First-principles data

| Formula | Functional | Remark | Result |
|---|---|---|---|
| vertical GeH/SnSe2 heterostructure of monolayers | r²SCAN+rVV10 | unreliable, as it has next to no gap | binding energy 8.45 meV/Å²; spacing 2.72 Å; interface dipole -0.327 eV |
| P63/mmc MgMoN2(10-12) on P4mm BaTiO3(100) | r²SCAN+rVV10 | - | work of separation 1.67 J/m²; shortest distance across 1.93 Å; interface dipole 0.251 eV |
| In (101) in contact with BeO (11−20) (wurtzite type) | r²SCAN+rVV10 | this method failed a lab check: a work of adhesion's change between two substrates | work of separation 0.340 J/m²; work of adhesion (at most twice the metal's surface energy) 0.343 J/m²; contact angle 110 degrees |
| R-3 CaSnO3(0001) on Fm-3m BaO(100) | r²SCAN+rVV10 with HSE06 band edges | - | valence offset (film less substrate) -3.13 eV; conduction offset (film less substrate) -1.55 eV |